Simulation summary

Q: What does DFT (r2SCAN) give for Sr4O3 (space group Pm-3m)?
A: The net moment is 0.00 μB per atom.

Task: estimate the DFT (r2SCAN) result for NaIn4Ru3O14 (space group C2).
Answer: net moment 0.00 μB per atom

Q: What does DFT (r2SCAN) give for Cr2ZnGe (space group F-43m)?
A: The net moment is 0.04 μB per atom.

Q: What does DFT (r2SCAN) give for Ti4Ru3Cu3 (space group P21/m)?
A: The net moment is 0.00 μB per atom.

Q: What does r2SCAN+U give for InGaV2O6 (space group P-1)?
A: The net moment is 0.00 μB per atom.

Task: estimate the hybrid DFT (HSE06) result for Ca4Mg3CdAs4I4 (space group P-3m1).
Answer: net moment 0.00 μB per atom

Q: What does r2SCAN+U give for ScMoO2 (space group C2/c)?
A: The net moment is 0.00 μB per atom.

Task: estimate the DFT (r2SCAN) result for GdNbSiN4 (space group Cc).
Answer: net moment 0.00 μB per atom

Q: What does DFT (r2SCAN) give for Zr3Ti2Mn3 (space group C2)?
A: The net moment is 0.31 μB per atom.

Task: estimate the DFT (r2SCAN) result for Ca2MgO3 (space group P63/mmc).
Answer: net moment 0.00 μB per atom

Task: estimate the DFT (r2SCAN) result for Mn11IrPd6 (space group Pmm2) (remark: the magnetic order is undecided).
Answer: net moment 0.22 μB per atom

Q: What does DFT (r2SCAN) give for LiBaSr2Sc2GaAs2O5 (space group Imma)?
A: The net moment is 0.00 μB per atom.

Q: What does DFT (r2SCAN) give for Ho4Ga2AlSi2 (space group C2/m) (remark: 4f moments left out; the magnetic order is undecided)?
A: The net moment is 0.06 μB per atom.

Q: What does r2SCAN+rVV10 give for Ni2OH2 (space group P1) (remark: the magnetic order is undecided)?
A: The net moment is 0.29 μB per atom.

Task: estimate the DFT (r2SCAN) result for Cs3PrN2 (space group P-421m) (remark: 4f moments left out; the magnetic order is undecided).
Answer: net moment 0.11 μB per atom

Task: estimate the DFT (r2SCAN) result for Ga3N2 (space group I-4m2).
Answer: net moment 0.00 μB per atom